{"compound": "dissociation step [Ru(CH3N5)2(OH)2(H2O)2]⁺ = [Ru(CH2N5)(CH3N5)(OH)2(H2O)2] + H⁺ (aqueous)", "system": "ligand, in any protonation state: 5-aminotetrazolate", "method": "ωB97M-V/SMD//B3LYP-D4 with 12 explicit outer waters", "remark": "this method missed its lab check; the method's mean absolute error on like measurements is 1.6 log units", "negative base-10 logarithm of the acid dissociation constant at 25 °C": 3.3, "standard reaction Gibbs energy at 25 °C [kJ mol⁻¹]": 19.0}
{"compound": "an interstitial O2 molecule in amorphous In-Zn oxide (In:Zn = 2:1)", "system": "at a site beside a void where it rests at charge 0 as a triplet O2 molecule, with O bonded to Zn at 2.45 Å, and O bonded to In at 2.59 Å, Fermi level at the conduction band minimum, against O2 gas", "method": "HISS", "remark": "a learned potential made the glass; not checked against measurements, and a related check on crystals missed; without dispersion; one site in one model; includes a lasting rearrangement of the glass", "energy required to form the defect in charge state -1 [eV]": 0.47}
{"compound": "Ta2AlC", "space_group": "P63/mmc", "system": "Bi on Al's site", "method": "r2SCAN", "remark": "not checked against measurements; may not be converged with the cell's size", "solution energy of Bi relative to bulk Bi and bulk Al [eV]": 2.22}
{"compound": "InP", "space_group": "F-43m", "system": "ordered alloy with Sb on 1 of 8 P sites, neutral In8P7Sb cell of symmetry F-43m, in shear on (111) along [11-2], other stresses relaxed", "method": "r2SCAN", "volumetric strain at a shear strain of 35% [%]": -5.0}
{"compound": "first transition state in the aqueous cleavage of the Si-O bond of Si(CH3)(OH)2-OSi(OH)3 (a cluster model of a low-k organosilicate) by H3PO4 with H3O⁺", "system": "3 further explicit waters, etchant at 1 mol/L, its parts already together, associative path; at this point: Si-O forms and H transfer", "method": "B3LYP-D4/C-PCM", "r(Si–O_leaving) [Å]": 1.629, "absolute value of the imaginary frequency [cm⁻¹]": 106, "forming Si–O bond distance [Å]": 2.309, "entering group–reaction centre–leaving group angle [°]": 84}
{"compound": "clean Pt(111) single-crystal surface", "system": "ordered monolayer of the carboxylic acid C11H5F17O2 (R-COOH → RCOO* + ½ H2, R = 1H,1H,2H,2H-perfluorodecyl), 2.5 molecules per nm², 1 per cell", "method": "optB88-vdW on rev-vdW-DF2 geometries", "remark": "not checked against measurements", "monolayer formation energy per molecule from the uncoated substrate and the vapor (negative values favorable) [eV]": -1.33}
{"compound": "fluorinated TiO2(anatase)(101), 5.2 terminal / 5.2 bridging F per nm², with 3.4 O per nm² replaced by 2 F each", "system": "removal of one surface atom as TiF4(g), 1.16 nm² cell", "method": "rev-vdW-DF2//r2SCAN+rVV10", "remark": "not checked against measurements; a rebuilt layer, which a real surface needn't reach; an upper bound", "E_removal (easiest site found, any ligands from the surface) [eV]": 1.35}
{"compound": "wurtzite GaN", "space_group": "P63mc", "system": "P on N's site next to P on N's site, charge +1, spin 1/2, about Cs symmetry, nucleus: Ga with 3 N at 1.92 to 1.93 Å and 1 P at 2.24 Å, 2.24 Å from the atom with the most spin, mean of 2 alike", "method": "DD-PBE0 on HSE06 geometries", "remark": "this charge is never the stable one; the isotropic part lacks core polarization", "gallium-69 contact hyperfine constant [MHz]": -24.4, "b(⁶⁹Ga) (axial hf term, A∥ = a + 2b) [MHz]": -1.11}
{"compound": "monoclinic ZrO2", "space_group": "P21/c", "system": "F dopant on an O site adjacent to a Sr dopant on a Zr site, charge -1, on the O site with 3 Zr at 2.05 to 2.16 Å, atom: O with 2 Zr at 1.95 to 2.05 Å and 1 Sr at 2.28 Å, 2.3 Å from the defect", "method": "PBEsol ΔSCF on r2SCAN geometries", "remark": "such values missed their lab check", "oxygen 1s core-electron binding energy minus its value at the same site in the defect-free lattice [eV]": -0.56, "ΔEB(O 1s) relative to the perfect-crystal O site average [eV]": -0.79}
{"compound": "InGaAs2", "system": "recoiling As atom, CuAu-ordered zinc blende structure, bonded to 2 Ga and 2 In, 144-atom cell at 0 K, kicked along [-1 0.25 0.08], 41° from pointing at a bonded neighbour, on a line that passes 1.6 Å from the Ga atom 1.9 Å ahead", "method": "r2SCAN molecular dynamics", "remark": "not checked against measurements", "stored energy of the relaxed damage for a recoil energy of 17.2 eV [eV]": 5.57}
{"compound": "Ru2Al3", "space_group": "I4/mmm", "system": "Na diffusion via vacancies, on Al's site, paired with a vacancy of Al", "method": "RPBE on r2SCAN geometries", "remark": "not checked against measurements", "impurity–vacancy binding energy (positive if attractive) [eV]": 0.30}
{"compound": "Ga vacancy with added 2 H near the interface of SiO2 on the polar faces of GaN", "system": "3.3 Å into the GaN from interface 1, the Ga face, (0001), of GaN against SiO2", "method": "HSE06", "remark": "one site in one model", "spin-only total magnetic moment of the supercell, charge state -1 [μB]": 0.00}
{"compound": "the aqueous cleavage of the Si-N bond of SiF3-NHBH2 (a cluster model of SiBN) by water", "system": "3 further explicit waters, in pure water, associative path", "method": "r2SCAN-D4/SMD//B3LYP-D4", "remark": "this method missed its lab check; in ωB97M-V/SMD it lies below a neighboring minimum, so is no barrier from that side", "ΔG(separated reactants → Si-N cleavage TS3) at 25 °C [kJ mol⁻¹]": 9.6}
{"compound": "stibnite (Sb2S3)", "system": "C dopant on a Sb site, on the 4c site with 5 S neighbours at a mean 2.70 Å", "method": "HSE06", "remark": "a charge may not be stable; not checked against measurements", "emission FWHM at 300 K for hole capture in charge state -1 [eV]": 0.33}
{"compound": "hexagonal La2O3", "space_group": "P-3m1", "system": "Sn dopant on a La site, net spin 0 μB at charge +1 and 1 μB at charge 0, in a metastable form at charge +1", "method": "DD-r2SCAN", "remark": "one charge is never the lowest (negative U)", "(0/+) CTL above the VBM [eV]": 3.29, "donor ionization energy (0/+) [eV]": 2.74}
{"compound": "ZnSe", "system": "Zn vacancy adjacent to H in an interstitial position, charge -1, C3v symmetry, local vibrational mode: the highest of 2, mainly a stretch of Se-H", "method": "r2SCAN", "harm. freq. [cm⁻¹]": 2265, "harmonic wavenumber for a supercell of 64 lattice sites with single-k-point sampling [cm⁻¹]": 2273, "harmonic frequency with the defect's H replaced by D [cm⁻¹]": 1612}
{"compound": "AlH(CH3)2I* + Cu* → AlH(CH3)I* + Cu(CH3)* step on Al/Cu-terminated θ-phase CuAl2(101)", "method": "r2SCAN+rVV10//rev-vdW-DF2", "remark": "the same calculation in rev-vdW-DF2 missed its lab check; a bond is so stretched that an adsorbate may be little more than its pieces; the barrier may be far too high, as the path may not begin at the reactant's lowest pose; only an estimate, as no saddle converged; further bonds break past the saddle", "activation energy relative to the separately adsorbed reactants [eV]": 1.30}
{"compound": "bixbyite In2O3", "space_group": "Ia-3", "system": "Al dopant on an In site adjacent to an Al dopant on an In site, charge +1, spin 1/2, on the In site with 6 O at a mean 2.18 Å and the In site with 6 O at a mean 2.19 Å, about C1 symmetry, nucleus: In with 6 O at 2.17 to 2.22 Å, 3.88 Å from the atom with the most spin", "method": "PBEsol on HSE06 geometries", "e²Qq/h of ¹¹⁵In [MHz]": 168, "N↑ − N↓ in the atom's Voronoi cell [electrons]": 0.003}
{"compound": "bilayer of GaSe-type Ga2SSe (Se-Ga-Ga-S from the bottom) on GaS in AbbA AbbA stacking", "system": "sites lettered from the bottom, anions in capitals, strained to a common lattice", "method": "optB86b-vdW", "remark": "not checked against measurements", "electrostatic potential of the top vacuum region relative to the bottom one [mV]": -271.5}
{"compound": "the reaction Ru(cymene)(chd)* → Ru(chd)* + cymene* on Ru(0001) precovered with 5.7 NH per nm²", "system": "1.59 nm² cell, chd: 1,3-cyclohexadiene, cymene: p-cymene", "method": "harmonic transition-state theory on RPBE//rev-vdW-DF2", "remark": "the path may rise further; only an estimate, as no saddle converged; may be too fast, as any rise to the separated fragments isn't counted; the reactant is unbound in this method, so this means little", "200 °C forward rate constant, log10(k/s⁻¹)": -10.0, "300 °C forward rate constant, log10(k/s⁻¹)": -6.1, "400 °C forward rate constant, log10(k/s⁻¹)": -3.5}
{"compound": "amorphous mixed oxide of indium, gallium and zinc in the atomic proportions 1:3:2", "system": "Ga atom (neighbours O at 1.84, 1.88, 2.05 and 2.08 Å; H at 1.63 Å; nearest metal Zn at 2.89 Å; 1.63 Å from the defect) at an O vacancy holding two H (charge 0; as two H on metals; the missing O was bonded to 2 Ga and 2 Zn; nearest metals Zn at 1.9 Å, Ga at 2.0 Å, Ga at 2.1 Å, Zn at 2.4 Å and Zn at 3.4 Å)", "method": "r2SCAN", "remark": "such values missed their lab check; a learned potential made the glass", "C_Q(⁷¹Ga) [MHz]": 16.6, "asymmetry ηQ of the quadrupole coupling tensor": 0.11}
{"compound": "GaAs", "system": "Au dopant on a Ga site, in its lowest form at each charge", "method": "r2SCAN", "remark": "the spin is unsure", "relaxation volume of the defect with charge 0 [Å3]": 4.0, "min. slope of formation energy vs. (001) biaxial tensile strain across orientational variants of the defect, charge 0 [meV/%]": -54, "upper bound over defect orientations of the formation energy change per unit tensile biaxial strain in the (001) plane, defect charge 0 [meV/%]": -4, "dE_f/dε for uniaxial stress ∥ [110] (ε > 0 in tension, q = 0, min. over orientations) [meV/%]": -64, "rate of change of the formation energy with uniaxial-stress tensile strain along [110], q = 0, highest value over orientations [meV/%]": 11}
{"compound": "Mo3Si", "space_group": "Pm-3n", "system": "B in an interstitial position, another low site, B next to 5 Mo and 2 Si, 1.51 Å from the nearest ideal Mo site", "method": "r2SCAN", "shortest B-Mo interatomic distance [Å]": 1.94, "shortest B-Si interatomic distance [Å]": 2.23}
{"compound": "reaction SiH2Cl2* → SiH2Cl* + Cl* on Si-terminated MnP-type RhSi(011) (axes b < a < c) precovered with 4.4 PF3 per nm²", "system": "1.58 nm² cell", "method": "rev-vdW-DF2", "remark": "not checked against measurements", "ΔE of reaction with adsorbates at infinite separation [eV]": -0.43}
{"compound": "CF adsorbed on α-cristobalite SiO2(101) with 2.4 –OSi(CH3)3 and 2.4 –OH per nm²", "system": "coverage 0.61 per nm², reacted: C2H3F (with CH3 from the surface, on Si)", "method": "RPBE-D3//r2SCAN+rVV10", "remark": "not checked against measurements; one of several forms of this termination; other products may be lower", "ΔE_ads, reactive, from the gas phase (exothermic < 0) [eV]": -3.02}
{"compound": "tetragonal (P42/nmc) HfO2 with Mg on 6.25% of the cation sites and Nb on 12.5% of the cation sites", "system": "stress-free, one quasi-random Hf26Nb4Mg2O64 cell", "method": "PBEsol", "remark": "the same calculation in r2SCAN+rVV10 missed its lab check; the tetragonal cell is distorted, and is tetragonal only on average", "energy relative to the polar o-phase (Pca2_1) [meV per formula unit]": 49.4}
{"compound": "borosilicate glass (BSG) with 4 B atoms per 15 Si atoms (Si30B8O72 cell)", "system": "one H2O molecule, at one cell's lowest site, centred 2.04 Å from the nearest atom of the undisturbed glass, closest contact O to B 1.63 Å, at rest", "method": "r2SCAN+rVV10", "remark": "the glass is a bond-switching model", "Bader charge q_mol of the molecule [e]": 0.00, "maximum bond length in the molecule [Å]": 0.992, "largest atomic displacement u_max (glass atoms only) [Å]": 0.37, "glass deformation energy E_def [eV]": 1.10}
{"compound": "Cu in place of one Si atom 0.7 Å below the Si/Ti-terminated TiSi(210) surface", "system": "axes b < c < a", "method": "r2SCAN+rVV10 on rescaled rev-vdW-DF2 geometries", "remark": "the same calculation in rev-vdW-DF2 missed its lab check on pure metals", "substitution energy of Cu for Si relative to bulk Cu and bulk Si [eV]": 1.77, "solute segregation energy (zero at the corresponding site 5.0 Å deep, negative where this site is more stable) [eV]": 0.40}
{"compound": "PtAl2", "space_group": "Fm-3m", "system": "C hopping between interstitial positions, at rest C takes a site of Pt and pushes that atom out", "method": "r2SCAN+rVV10 on rescaled r2SCAN geometries", "remark": "not checked against measurements; the lowest interstitial has a host atom off its site, which may take a high barrier to reach; in the undisturbed crystal it would dissolve less, bind to vacancies more strongly and perhaps move faster", "migration barrier for 3D diffusion without ZPE correction [eV]": 1.63, "energy barrier to diffusion in 3D with zero-point vibrational energy from r2SCAN [eV]": 1.63}
{"compound": "GaAlSb2", "space_group": "P-4m2", "system": "Gd dopant on an Al site, an ordered alloy", "method": "DD-RSH-CAM", "only thermodynamically stable charge state [e]": 0.00}
{"compound": "Sn-substituted γ-InSe (R3m, 2% Sn on the In site, 3.4×10²⁰ cm⁻³)", "system": "bulk layered crystal, periodic array of neutral dopants, site beside 3 Se and 1 In (in its layer's upper half, along z), at the undoped r2SCAN+rVV10 lattice, site symmetry m, no spin-orbit coupling", "method": "TASK on r2SCAN+rVV10 geometries", "remark": "not checked against measurements; another form is close in energy, and other methods may prefer it", "conduction-band velocity normalised to the undoped value, after correction for supercell folding, at the energy to which one electron per dopant would fill the band": 0.96, "unfolded conduction-band spectral weight at the Fermi level expected for one electron per dopant [%]": 93, "Sn-derived fraction of the conduction band (CB) at the nominal Fermi level for one electron per impurity [%]": 2.4, "conduction-band character from the original atom on the dopant site before substitution, at the one-electron-per-dopant Fermi level [%]": 0.8}
{"compound": "clean InAs(110) surface", "system": "etch step CF3I(g) → CF3 (on 1 In) + I (on 1 As) (CF3I breaking its C-I bond), 1.57 nm² cell", "method": "transition-state theory on HSE06-D3(BJ)//r2SCAN+rVV10", "remark": "not checked against measurements", "lg(r/s⁻¹) per free surface site at 250 °C, starting from the gas at a pressure of 1 Torr": -2.1, "lg(r/s⁻¹) per free surface site at 600 °C, starting from the gas at a pressure of 1 Torr": -0.4, "log10 k (k in s⁻¹) at 25 °C, starting from the adsorbed state": -4.9, "log10 k (k in s⁻¹) at 250 °C, starting from the adsorbed state": 2.6, "log10 k (k in s⁻¹) at 600 °C, starting from the adsorbed state": 6.6}